At the r2SCAN+D3(BJ) level, Zr2SeTe3 in Pm shows a ⟨d⟩ from the Zr site to its 8 NNs of 3.106 Å.